Simulation summary

optB88-vdW run on Al2 As3 In4 P3 (P3m1, trigonal) (remark: doubtful: it includes the strain energy of another functional's geometry) finished: formation energy = -0.33 eV atom⁻¹
MACE-MPA-0 (machine-learned potential) run on cobalt nickel chloride CoNiCl₆ (R3m, rhombohedral) (remark: doubtful: it includes the strain energy of another functional's geometry) finished: formation energy = -0.59 eV atom⁻¹